{"compound": "La on Si's site with added H near the interface of nitrided SiO2 on the polar faces of 4H-SiC", "system": "2.9 Å inside 4H-SiC at interface 1 with nitrided SiO2 (Si face, (0001))", "method": "r2SCAN meta-GGA", "remark": "one site in one model; not checked against measurements", "binding energy (positive if bound) relative to interstitial H 4.9 Å into the 4H-SiC, Fermi level at the VBM of 4H-SiC [eV]": 1.08, "energy gained by moving H from an interstitial site 4.9 Å into 4H-SiC to the bound site, EF at the gap centre of 4H-SiC [eV]": 1.49, "ΔEb (positive if bound) with respect to H_i 4.9 Å deep in the 4H-SiC, EF = E_CBM(4H-SiC) [eV]": -0.22}
{"compound": "elementary step CoCl2* → CoCl* + Cl* on the Cl-precovered (9.0 per nm²) Si-terminated CoSi2(111) surface", "system": "supercell area of 1.12 nm²", "method": "optB88-vdW//rev-vdW-DF2", "remark": "the same calculation in rev-vdW-DF2 missed its lab check on clean surfaces' barriers; the surface itself rearranges; the layer rearranges into a higher form than its reference, and a lower one may exist; an adsorbed state may be short-lived; the saddle has no imaginary mode on a rigid slab; may include a further rebuilding of the surface; the saddle is mainly another motion than the bond's breaking", "activation energy from the adsorbed reactant [eV]": 0.82}
{"compound": "ZrO2(-111) (monoclinic, hydroxylated, bridging OH at 4.5 nm⁻²)", "system": "C atom (bonded to H, 2 C and Pt, and to Zr of the surface) of intact adsorbed Pt(MeCp)Me3, at a coverage of 0.75/nm²", "method": "PBEsol ΔSCF on r2SCAN+rVV10 geometries", "remark": "its lab check passed, but had no case like this", "binding energy Eb of the carbon 1s level with respect to the vacuum level of the surface without adsorbates (calibrated to one measured line) [eV]": 289.27}
{"compound": "a-InGaZnO (In:Ga:Zn = 1:3:2)", "system": "O atom (bonded to 1 In, 1 Ga and 1 Zn; 3.60 Å from the defect) at an O vacancy holding two H (charge 0; as two H on metals; the missing O was bonded to 1 Ga and 3 Zn; nearest metals Zn at 1.7 Å, Zn at 2.0 Å, Ga at 2.3 Å, Zn at 2.9 Å and Ga at 3.2 Å)", "method": "r2SCAN meta-GGA", "remark": "not checked against measurements; a learned potential made the glass; with the core hole its sign may differ", "O 1s binding energy shift in the initial-state approximation, relative to the O mean in the pristine film [eV]": -0.18, "initial-state contribution to the O 1s binding energy shift, referenced to the same atom with no defect present [eV]": 0.06}
{"compound": "4H-carborundum", "system": "pair made of F in an interstitial position and Si on the C site, cubic-like C lattice site (k), N↑ − N↓ = 1 at charge +2 and 0 at charge +1 (moments in μB), local-minimum but not lowest-energy structure at charge +1", "method": "DD-r2SCAN", "remark": "one charge is never the lowest (negative U); the carrier changes its orbital on the way; such barriers missed their lab check, and real ones can be far lower", "Eb (Marcus), electron capture, q = +2 [eV]": 1.92, "Marcus barrier for hole capture in charge state +1 [eV]": 0.03}
{"compound": "substitutional nitrogen (N_O) near the interface in an amorphous HfO2-on-InGaZn4O7 stack, both layers amorphous", "system": "site in the amorphous HfO2 film, 1.7 Å off interface 2, CN = 3 (Hf)", "method": "HSE06 hybrid DFT", "remark": "one site in one model; includes a wider rearrangement of the stack; this method missed its lab check", "effective correlation energy U_eff at charge state 0 [eV]": -0.76}
{"compound": "OH-terminated amorphous InGaZnO4 (6.9 OH nm⁻²)", "system": "reaction OH* + AcOH → OAc* + H2O (surface group's replacement), cell area 1.16 nm²", "method": "rev-vdW-DF2//r2SCAN+rVV10", "remark": "not checked against measurements; one patch of a glass that a learned potential made", "activation energy from the adsorbed state [eV]": 0.01, "ETS relative to the separated reactants [eV]": -1.16, "transition-state energy relative to the adsorbed products [eV]": 0.01, "overall activation energy (maximum energy increase from any state to any later state, including desorption) [eV]": 0.66}
{"compound": "InN(0001) with co-adsorbed H on surrounding sites", "system": "reaction CH3* + H* → CH4(g) (recombinative desorption) at two neighbouring top atoms (In-CH3 and In-H), fractional H surface coverage 0.75, slab supercell with 1.30 nm² surface area per side", "method": "HSE06-D3(BJ)//r2SCAN+rVV10", "remark": "not checked against measurements; its electronic state is in doubt", "reaction energy to the adsorbed products, before desorption [eV]": 0.32, "energy required to desorb the gaseous product [eV]": 0.29}
{"compound": "bare Ir(111)", "system": "surface Ir atom (bonded to 9 Ir, and to C and Co of the adsorbate; 0.1 Å above the adsorbate-free surface's top heavy atom) beside the adsorbed product of the step CCTBA → CO* + C11H10Co2O5* (CCTBA dissociates at its Co-C bond), coverage 0.98 per nm²", "method": "r2SCAN ΔSCF on r2SCAN+rVV10 geometries", "remark": "its lab check passed, but had no case like this; the product may have lower forms", "EB(Ir 4f7/2) (EF = 0, calibrated to one experimental line) [eV]": 60.39, "Ir 4f7/2 CLS relative to the substrate component [eV]": -0.42, "initial-state part of BE(Ir 4f7/2) − BE(substrate Ir 4f7/2) [eV]": -0.49, "final-state relaxation term in BE(Ir 4f7/2) − BE(substrate Ir 4f7/2) [eV]": 0.07}
{"compound": "interstitial Co in a-SiOₓ with stoichiometry parameter x = 1.5", "system": "total cell charge 0, mean over cells of the lowest-energy site", "method": "DD-PBE0 on r2SCAN geometries", "remark": "not checked against measurements; the glass is a bond-switching model", "solution energy relative to a free Co atom [eV]": -0.11}
{"compound": "the aqueous cleavage of the Ta-O bond of TaO(OH)2-OTaO(OH)2 (a cluster model of Ta2O5) by HF2⁻", "system": "3 further explicit waters, etchant at 1 mol/L, a path on which the metal first binds the new group", "method": "ωB97M-V/C-PCM//B3LYP-D4", "remark": "this method missed its lab check; includes the metal's uptake of water; the metal may hold too few waters; forms with a further bridge, which can be much lower, were left out", "IM3 free energy (ΔG) measured from the separate reactants at 25 °C with a new group other than water attached to the metal before bond cleavage [kJ/mol]": -216.1, "ΔG(isolated reactants → TS4 with 2 H transfers) at 25 °C [kJ/mol]": -155.0, "free energy of the fourth intermediate referenced to the isolated reactants, bond still whole with a new group other than water on the metal, T = 25 °C [kJ/mol]": -188.4, "G_rel of the 5th TS (Ta-O bond scission, T = 25 °C, referenced to separated reactants) [kJ/mol]": -135.0, "free energy of the product complex with respect to the isolated reactants at 25 °C [kJ/mol]": -191.7}
{"compound": "2H-tungsten(IV) sulfide", "space_group": "P6_3/mmc", "system": "pair made of a W vacancy defect and a Nb substitutional on W, 2H polytype, at the measured lattice, charge -1, atom: W with 6 S at 2.39 to 2.40 Å, 3.2 Å from the defect", "method": "r2SCAN ΔSCF", "remark": "such values missed their lab check, which had only other elements", "ΔEB(W 4f) relative to the perfect crystal [eV]": -0.45, "initial-state contribution to the W 4f core-level shift relative to the perfect crystal [eV]": -0.43, "screening contribution to the W 4f binding-energy shift with respect to the pristine crystal [eV]": -0.02}